First-principles data

ScCd3 in P63/mmc / r2SCAN meta-GGA / worst-axis resistivity scaling figure of merit ρ_0 × λ 15.2 ×10⁻¹⁶ Ω m²
La2Pt6Sb in C2/m, No. 12 / r2SCAN meta-GGA / worst-axis resistivity scaling figure of merit ρ_0 × λ 29.6 ×10⁻¹⁶ Ω m²